## an O vacancy near the interface of amorphous Al2O3 on ZnO(11-20), 2.3 Å into the ZnO from interface 1, at a site bonded to 4 Zn
hybrid DFT (HSE06) results
remark: one site in one model; a metastable level; this method missed its lab check; includes rebonding
vertical level above valence band of ZnO (charge +1 to +2): 1.09 eV
relaxation energy after the vertical transition (charge +1 to +2): 1.41 eV
mass-weighted displacement ΔQ between the charge states (+2/+1): 7.6 amu^½ Å